Within LDA, HfZrO4 [Cmmm] (remark: doubtful) is found to have an electron effective mass m* of 0.82 mₑ.
rhombohedral Al₂GaIn₂P₅ [R3m] ((101̄0)-plane biaxial strain: +1%, cell clamped out of plane) was studied in PBEsol, where its electron effective mass m* equals 0.12 mₑ.
Within PBE, InVC2 [P63mc] is found to have an electron effective mass m* of 0.91 mₑ.
tetragonal ZrTiSr₂O₆ [P4/mmm] was studied in PBEsol (remark: doubtful), where its electron effective mass m* equals 0.66 mₑ.
Within WC, cubic YSr₂SbO₆ [Fm3̄m] is found to have an electron effective mass m* of 0.36 mₑ.
Within PBEsol, tetragonal Ga₆ZnSiN₈ [P4̄2m] (strained +2.4% in shear between [110] and [001]) is found to have an electron effective mass m* of 0.19 mₑ.
Within MS2, tetragonal SnCa₂GeF₈ [P4mm] is found to have an electron effective mass m* of 0.71 mₑ.
Within PBEsol, cubic InLiRbCsCl₆ [F4̄3m] is found to have an electron effective mass m* of 0.48 mₑ.
Within PBE, orthorhombic In₂Sc₂YN₅ [Imm2] (ε_[100] = +1%, uniaxial) is found to have an electron effective mass m* of 0.29 mₑ.
orthorhombic PbMgO₂ [Amm2] was studied in LDA, where its electron effective mass m* equals 0.41 mₑ.
Within LDA, orthorhombic ScB₇N₈ [Cmm2] is found to have an electron effective mass m* of 0.79 mₑ.
Within PBEsol, tetragonal TiZrBa₂O₆ [P4/mmm] (ε_[001] = +2%, uniaxial) is found to have an electron effective mass m* of 0.60 mₑ.